DFT results

CsMgTlTe2 (space group C2/m), (010) surface, 7.0 Å film / PBEsol / surface energy: 0.28 J/m²